Task: estimate the HSE06 result for an O vacancy with an extra NH near the interface between amorphous InGaZnO<sub>4</sub> and its amorphous SiO<sub>2</sub> overlayer (structural model 2) (0.5 Å into the a-InGaZnO<sub>4</sub> from interface 1) (remark: one site in one model; the passivant doesn't stay bonded at the defect; this method missed its lab check).
Answer: Fermi-contact term A<sub>iso</sub> for N-14, atom of highest spin density, q = +4 26.7 MHz

Task: estimate the HSE06 result for a V_O–N complex near the a-Al<sub>2</sub>O<sub>3</sub>/bixbyite In<sub>2</sub>O<sub>3</sub>(001) interface (2.4 Å past interface 1 into the bixbyite In<sub>2</sub>O<sub>3</sub>) (remark: one site in one model; this method missed its lab check).
Answer: Fermi-contact term A<sub>iso</sub> for N-14, atom of highest spin density, q = 0 23.9 MHz

Q: What does HSE06 give for a Ga vacancy near the interface of Al2O3 on GaN(0001) (6.1 Å into the GaN from interface 1, the Ga face, (0001), of GaN against Al2O3, at a site bonded to 4 N) (remark: one site in one model; this method missed its lab check)?
A: The Fermi-contact term A<sub>iso</sub> for N-14, atom of highest spin density, q = 0 is 12.9 MHz.

Task: estimate the HSE06 result for V_O with added N near the a-Al<sub>2</sub>O<sub>3</sub>/a-In<sub>3</sub>GaZn<sub>2</sub>O<sub>8</sub> interface (0.4 Å into the a-Al<sub>2</sub>O<sub>3</sub> from interface 2) (remark: one site in one model; this method missed its lab check).
Answer: Fermi-contact term A<sub>iso</sub> for N-14, atom of highest spin density, q = +4 43.0 MHz

Q: What does HSE06 give for an O vacancy decorated with NH near the interface of amorphous HfO<sub>2</sub> on amorphous In<sub>2</sub>O<sub>3</sub> (1.0 Å into the a-HfO<sub>2</sub> from interface 1) (remark: one site in one model; the passivant doesn't stay bonded at the defect; this method missed its lab check)?
A: The Fermi-contact term A<sub>iso</sub> for N-14, atom of highest spin density, q = +1 is 23.6 MHz.

Task: estimate the HSE06 result for an O vacancy with added NH near the interface of amorphous HfO2 on amorphous InGa3Zn2O8 (0.2 Å into the amorphous HfO2 from interface 1) (remark: one site in one model; the passivant doesn't stay bonded at the defect; this method missed its lab check).
Answer: Fermi-contact term A<sub>iso</sub> for N-14, atom of highest spin density, q = +4 23.2 MHz

Task: estimate the HSE06 result for an O vacancy decorated with NH near the interface of amorphous HfO<sub>2</sub> on amorphous In<sub>3</sub>GaZn<sub>2</sub>O<sub>8</sub> (0.5 Å into the a-In<sub>3</sub>GaZn<sub>2</sub>O<sub>8</sub> from interface 1) (remark: one site in one model; the passivant doesn't stay bonded at the defect; this method missed its lab check).
Answer: Fermi-contact term A<sub>iso</sub> for N-14, atom of highest spin density, q = +1 27.6 MHz

Q: What does HSE06 give for O interstitial defect near the interface between SiO<sub>2</sub> and the underlying Si<sub>3</sub>N<sub>4</sub> (2.4 Å from interface 1 in a-Si<sub>3</sub>N<sub>4</sub>, bonded to 2 Si for q = 0 and to 2 Si for q = -2) (remark: one site in one model; this method missed its lab check)?
A: The Fermi-contact term A<sub>iso</sub> for N-14, atom of highest spin density, q = -1 is 26.5 MHz.